Calculated properties

With collision-limit rate theory on PBE0-D3(BJ)//ωB97X-D3(BJ), we obtain for the gas-phase ligand-exchange reaction NbBr5 + AlCl3 → NbBr4Cl + AlBrCl2 (remark: not checked against measurements; no saddle was found, and the real rate may be far lower) an upper-bound log₁₀[k∞(100 °C)/(cm³ molec⁻¹ s⁻¹)] of -9.8, an upper-bound log₁₀[k∞(200 °C)/(cm³ molec⁻¹ s⁻¹)] of -9.7, an upper-bound log₁₀[k∞(300 °C)/(cm³ molec⁻¹ s⁻¹)] of -9.7 and an upper-bound log₁₀[k∞(400 °C)/(cm³ molec⁻¹ s⁻¹)] of -9.6. Calculations on the breaking of the Si-O bond in a cluster model of SiO2, Si(OH)F2-OSi(OH)3, by HF with H3O⁺ participation in the aqueous phase (3 further explicit waters, etchant at 1 mol/L, its parts already together, associative path) with ωB97M-V/SMD//B3LYP-D4 (remark: this method missed its lab check) yield a relative Gibbs energy of the post-reaction complex (25 °C, separated reactants as zero) of 24.8 kJ mol⁻¹.